## H2S adsorbed on hydroxylated hexagonal La2O3(0001), with 10.0 OH per nm², coverage 0.83 per nm², intact
r2SCAN+rVV10 results
remark: one of several forms of this termination; the surface is metastable, as it has a lower form; at best metastable, as a reacted form is lower in r2SCAN+rVV10
shortest S-La bond length between adsorbate and surface: 3.58 angstrom
shortest H···O hydrogen-bond distance (adsorbate S-H donor): 1.97 angstrom
largest change in S–H bond distance upon adsorption: 0.032 angstrom